Task: estimate the DFT-r2SCAN result for rhombohedral TiVN2 (R-3m, #166).
Answer: lowest optical vibration at Γ 159 cm⁻¹ and highest vibration at Γ, without the longitudinal shift 605 cm⁻¹

Q: What does PBEsol+DMFT at 600 K with a fixed double counting give for Sc2Co4SnGe (P4/mmm) (double counting: fixed, bands: pbesol, kelvin: 600)?
A: The magnetic ions' share of the states at the poorer edge of the gap by DMFT, taken as 0 if there is no gap or a wide band sets it is 0.00 %.